DFT results

HSE06 on r²SCAN+rVV10 geometries gives monolayer PbSnS₂ in the SnS structure, Sn and S on top, Pb and S at the bottom (zero polar displacement, clamped to the polar-phase cell) (remark: not checked against measurements) an energy relative to the polar phase of 35.42 meV per 4-atom cell.

r²SCAN on HSE06 geometries gives the aluminum–titanium complex (Al_Si–Ti_Hf) in zircon-type HfSiO₄ (charge +2, spin 3/2, about C1 symmetry, nucleus: Ti with 7 O at 1.93 to 2.30 Å, part of the defect, 4.64 Å from the atom with the most spin) (remark: not checked against measurements; the sign means little, as η is near 1) a C_Q(⁴⁷Ti) of -36.8 MHz.

RPBE//r²SCAN+rVV10 gives the reaction O-H* + SiH3(NiPr2) → O-SiH3* + HNiPr2 (first ligand exchange) on hydroxylated α-Al₂O₃(0001) with 5.1 terminal OH and 5.1 bridging OH per nm² (1.37 nm² surface cell) (remark: r2SCAN+rVV10 missed its lab check on barriers) an E_a (relative to the adsorbed state) of 0.77 eV, a ΔE‡ measured from the infinitely separated reactants of 1.13 eV, a reverse barrier height with respect to the products in their adsorbed state of 1.27 eV and an effective energy barrier including the desorption step (largest climb from any state to any later state) of 1.13 eV.

RPBE//rev-vdW-DF2 gives IrCl(CO) adsorbed on Al/Ir-terminated IrAl(110) precovered with 4.9 I per nm² (1.02 nm² cell) (remark: the same calculation in rev-vdW-DF2 missed its lab check on clean surfaces) a ΔE_f (vs. Ir(s), CH₄(g), H₂O(g), HCl(g), H₂(g)) of 2.03 eV and a change in adsorbate binding energy from the clean surface (positive = weakened, negative = strengthened) of 0.77 eV.

r²SCAN molecular dynamics predicts that one impact of a neutral 15 eV Ar atom on Br-terminated Si(100)-(2×1) (one Br per dimer atom) (0° incidence, aimed 0.1 Å from the midpoint of the widest opening between the uppermost atoms, line of flight 1.90 Å from a Si atom lying 1.2 Å beneath the top and 0.15 Å from another Si atom lying 2.5 Å beneath the top, T_slab = 0 K, depths below the topmost host atom (negative above)) (remark: one trajectory, not a mean) has a projectile depth position (t = 781.5 fs) of -5.55 angstrom.

r²SCAN with semicore states predicts that an O atom (bonded to 2 Ga and 1 Zn at 1.83 to 1.99 Å) in a-GaZnO (Ga:Zn = 1:1) (defect-free, melt-quenched sample 6) (remark: such values missed their lab check; a learned potential made the glass) has a ¹⁷O C_Q of 5.92 MHz.

GGA-PBEsol predicts that the band of the rock of CH3 bonded to N (the lower in wavenumber of 2 such; 3 modes per cell) at the reacting site after the step SiMe3(NMe2) → SiMe3* + NMe2* on uncovered GaAs(110) (cell area 1.4 nm²) (remark: not checked against measurements; the product may have lower forms) has an IR intensity per cell with the field normal to the surface of 2.1 km/mol.

r²SCAN+rVV10 gives the band of the skeletal bend at CH bonded to two C and Ru (mixed with the bend of CH bonded to two C and Ru; skeletal bend at Ru bonded to two C and 9 Ru; the 2nd highest in wavenumber of 3 such; one mode per cell) at the reacting site after the step RuCp2 → Ru(C5H5)* + C5H5* on pristine Ru(0001) (cell area 1.0 nm²) (remark: the product may have lower forms) an assigned motion's contribution to the vibrational band of 55 %.